First-principles data

Ga6AlSb7 (Cm); PET-OMat-S (machine-learned potential); B0 46 GPa
orthorhombic Zr2ScTlO6 (Amm2, no. 38); MACE-MPA-0 (machine-learned potential); B0 40 GPa
tetragonal Al4Sb2AsP (P-42m, no. 111); PBE; B0 60 GPa
wurtzite beryllium selenide; PBE+D3 (remark: doubtful); B0 133 GPa [observed: BeSe (F-43m): bulk modulus = 92.2 GPa]
hexagonal boron nitride; LDA; B0 138 GPa [observed: bulk modulus = 36.7 GPa (h-BN)]
rhombohedral PbMgRh2Li4 (R3m, no. 160); MACE-MPA-0 (machine-learned potential); B0 54 GPa
monoclinic PtIrGeSi (Pm, no. 6); MACE-MPA-0 (machine-learned potential); B0 191 GPa
Sn3Si2C (I-4m2); LDA; B0 79 GPa
TiMoN (P3m1); PET-OMat-S (machine-learned potential); B0 224 GPa
tetragonal MoLi5NAs2 (P4/mmm, no. 123); r²SCAN; B0 76 GPa
tetragonal Nb2BiCsO7 (P4/mmm, no. 123); MACE-MPA-0 (machine-learned potential); B0 76 GPa
rock-salt LaTe (Fm-3m); PBEsol; B0 62 GPa [observed: bulk modulus = 60.6 GPa]